- W3Mo2Si10 [C2/m]: PBEsol unit-cell parameter a 8.449 Å, cell length b 3.200 Å, unit-cell parameter c 15.00 Å, cell angle beta (conventional cell) 99.18 °
- ZrTi2GeO8 [Pm]: r2SCAN unit-cell parameter a 6.000 Å, cell length b 3.781 Å, unit-cell parameter c 9.090 Å, mass per unit volume 3.122 g cm⁻³, mean nearest-neighbour (NN) spacing 1.837 Å, cell angle beta (conventional cell) 91.68 °
- tungsten mononitride [P6_3mc, #186]: PBEsol unit-cell parameter a 2.886 Å, unit-cell parameter c 6.401 Å
- magnesium metastannate, (0001) slab, with a thickness of about 10 Å: PBE unit-cell parameter a 5.330 Å, mean nearest-neighbour (NN) spacing 2.010 Å, height difference Δz between the highest and lowest atoms 7.636 Å